tetrataenite (NiFe) ([100] axis strained uniaxially by -1.5%) was studied in DFT (PBEsol) (remark: without LO-TO splitting), where its maximum zone-center phonon frequency (no LO-TO splitting) equals 302 cm⁻¹.